Computed values

Calculations on Ti2Se3 [Cc] with HSE06 hybrid DFT yield a theoretical least direct gap of 0.82 eV. With HSE06 hybrid DFT, we obtain for UHBrCl [R3m] a theoretical least direct gap of 2.33 eV. With HSE06 hybrid DFT, we obtain for InAsO3 [R3m] a theoretical least direct gap of 4.98 eV and a theoretical band gap with spin-orbit coupling of 4.29 eV. Calculations on Tl3IBr2 [P-3m1] with r2SCAN+rVV10 yield a theoretical least direct gap of 2.26 eV and a theoretical band gap with spin-orbit coupling of 1.96 eV. With HSE06 hybrid DFT, we obtain for K2CdU2Se6 [C2/m] a theoretical least direct gap of 2.26 eV. With HSE06 hybrid DFT, we obtain for K2YbMgBi2 [P-4m2] a theoretical least direct gap of 1.15 eV, a theoretical band gap with spin-orbit coupling of 0.68 eV and a theoretical least direct gap with spin-orbit coupling of 0.71 eV. Calculations on Cu2MnGeS4 [Pmn21] with r2SCAN meta-GGA yield a theoretical least direct gap of 1.14 eV. As measured, it has a band gap of 1.9 eV. With r2SCAN+rVV10, we obtain for PuSbCl6 [R-3] a theoretical least direct gap of 1.00 eV and a theoretical band gap with spin-orbit coupling of 0.78 eV. With HSE06 hybrid DFT, we obtain for Ca3ScTa3N8 [R-3m] a theoretical least direct gap of 0.67 eV, a theoretical band gap with spin-orbit coupling of 0.64 eV and a theoretical least direct gap with spin-orbit coupling of 0.64 eV. Calculations on Fr2AgAlF6 [Fm-3m] with HSE06 hybrid DFT yield a theoretical least direct gap of 5.53 eV, a theoretical band gap with spin-orbit coupling of 5.44 eV and a theoretical least direct gap with spin-orbit coupling of 5.44 eV. Calculations on BaYCuO3 [Cmcm] with HSE06 hybrid DFT yield a theoretical least direct gap of 4.40 eV and a theoretical band gap with spin-orbit coupling of 4.27 eV. Calculations on RbTaSBr4 [C2] with r2SCAN+rVV10 yield a theoretical least direct gap of 2.39 eV and a theoretical band gap with spin-orbit coupling of 2.17 eV. Calculations on Fr4TeSe [P4/mmm] with HSE06 hybrid DFT yield a theoretical least direct gap of 2.09 eV, a theoretical band gap with spin-orbit coupling of 2.01 eV and a theoretical least direct gap with spin-orbit coupling of 2.01 eV. Calculations on NiTi2O5 [Cmcm] with GW (G₀W₀@r2SCAN) yield a theoretical least direct gap of 2.57 eV, a theoretical band gap with spin-orbit coupling of 2.56 eV, a quasiparticle weight at valence top of 0.67 and a quasiparticle weight at conduction bottom of 0.71. With HSE06 hybrid DFT, we obtain for LiBaUSe3 [P2_1/m] a theoretical least direct gap of 0.19 eV. Calculations on K2HgSnI4 [C2/m] with HSE06 hybrid DFT yield a theoretical least direct gap of 2.74 eV, a theoretical band gap with spin-orbit coupling of 2.45 eV and a theoretical least direct gap with spin-orbit coupling of 2.53 eV.